Computed values

Crystal	Symmetry	Case	measured	Method	Remark	Energy of formation [eV/atom]
SrCdNi<sub>6</sub>O<sub>8</sub>	Pm-3, cubic	-	-	hybrid DFT (HSE06)	doubtful: it includes the strain energy of another functional's geometry	-1.32
LiScPdGe	F-43m	-	-	DFT-PBEsol	-	-0.81
WPt<sub>6</sub>Cu<sub>5</sub>	Cmmm, orthorhombic	-	-	DFT (r2SCAN)	-	-0.22
Zr<sub>2</sub>TiZn<sub>3</sub>	P4/mmm, tetragonal	-	-	hybrid DFT (HSE06)	doubtful: it includes the strain energy of another functional's geometry	-0.25
KTl	P6<sub>3</sub>/mmc, hexagonal	-	KTl (Cmce): formation enthalpy = -13.5 kcal/mol (298 K)	hybrid DFT (HSE06)	doubtful: it includes the strain energy of another functional's geometry	-0.08
AuGaTe<sub>2</sub>	Ibam, orthorhombic	-	-	HSE06+D3(BJ)	doubtful: it includes the strain energy of another functional's geometry	-0.24
In<sub>3</sub>AsS<sub>3</sub>	Cm, monoclinic	-	-	rMS-RPBEl	doubtful: it includes the strain energy of another functional's geometry	-0.39
LaNi<sub>4</sub>Ge<sub>2</sub>	I4/mcm, tetragonal	-	-	MACE-MPA-0 (machine-learned potential)	-	-0.50
K2SnSeTe	P21/m	-	-	DFT (r2SCAN)	-	-0.98
In<sub>8</sub>Bi<sub>4</sub>Se<sub>3</sub>S	C222, orthorhombic	-	-	DFT-PBEsol	-	-0.21
MgScPd<sub>5</sub>Pt	I2<sub>1</sub>2<sub>1</sub>2<sub>1</sub>, orthorhombic	-	-	DFT-PBEsol	-	-0.69
Al<sub>2</sub>GeO<sub>5</sub>	Cmcm, orthorhombic	-	-	DFT (r2SCAN)	-	-2.76
TaNb<sub>2</sub>HfO<sub>8</sub>	Pmmm, orthorhombic	-	-	SevenNet-0 (machine-learned potential)	-	-2.75
Cu<sub>3</sub>AgAu<sub>4</sub>O<sub>8</sub>	Pm, monoclinic	-	-	DFT (LDA)	doubtful: it includes the strain energy of another functional's geometry	-0.33
Mn<sub>2</sub>CoS<sub>5</sub>O	Cm, monoclinic	-	-	rVV10	-	-0.69
Pd2Bi	Cmc21	-	-	DFT (r2SCAN)	-	-0.23
BaIrGe	P2<sub>1</sub>3, cubic	-	-	r2SCAN+D3(BJ)-ATM	-	-0.66
Mg<sub>2</sub>NiSO<sub>3</sub>	Amm2, orthorhombic	-	-	DFT-PBEsol	-	-1.74
Sc2Si3	Fdd2	-	-	DFT-PBEsol	-	-0.71
Rh<sub>4</sub>Cu<sub>5</sub>	I4/mmm, tetragonal	-	-	DFT-PBEsol	-	0.08
Pt<sub>3</sub>S<sub>2</sub>Se<sub>4</sub>	-	atomically thin sheet	-	SCAN	doubtful: it includes the strain energy of another functional's geometry	-0.50
MgBeSi2P4	I-4	-	-	SCAN	-	-0.44
Ta<sub>3</sub>Nb<sub>2</sub>VAs<sub>3</sub>P<sub>3</sub>	C2, monoclinic	-	-	SCAN	doubtful: it includes the strain energy of another functional's geometry	-0.76
Ca<sub>2</sub>MgTe<sub>3</sub>	Immm, orthorhombic	-	-	DFT (r2SCAN)	-	-1.58
CoNi<sub>4</sub>	I4/m, tetragonal	-	-	DFT-PBEsol	-	0.00
BaMgAu	P-62m	-	-	rMS-RPBEl	doubtful: it includes the strain energy of another functional's geometry	-0.53
Ta<sub>2</sub>WN<sub>3</sub>	P-6m2, hexagonal	-	-	PET-OMat-S (machine-learned potential)	-	-0.86
Rb<sub>2</sub>Li<sub>2</sub>ZnCdSe<sub>4</sub>	C222, orthorhombic	-	-	DFT (r2SCAN)	-	-1.24
CuAg<sub>3</sub>Si<sub>2</sub>S<sub>2</sub>Se<sub>4</sub>	P1, triclinic	-	-	DFT-PBEsol	-	-0.28
Sc<sub>8</sub>As<sub>3</sub>PSe<sub>4</sub>	R-3m, rhombohedral	-	-	DFT (r2SCAN)	-	-1.80
V<sub>6</sub>Cr<sub>4</sub>MoIn	Immm, orthorhombic	-	-	hybrid DFT (HSE06)	-	0.31
Ag4AuSnBiSb	I212121	-	-	DFT (r2SCAN)	-	0.12